Calculated properties

## reaction of one gaseous NiCl$_2$ with one gaseous SiH$_4$ to give solid nickel plus one gaseous SiCl$_2$ and 2 gaseous H$_2$
ωB97M(2) with measured sublimation enthalpies results
remark: the same calculation in ωB97M-V missed its lab check
Δ$_r$H(298 K): -1.07 eV

## monoclinic ZrO$_2$, nitrogen-tantalum pair (N$_\text{O}$–Ta$_\text{Zr}$), charge -1, spin 1/2, on the O site with 4 Zr at a mean 2.21 Å, about C1 symmetry, nucleus: Ta with 6 O at 2.06 to 2.26 Å and 1 N at 2.11 Å, part of the defect and with the most spin
DD-PBE0 on HSE06 geometries results
Voronoi atomic spin population ρ: 0.566 electrons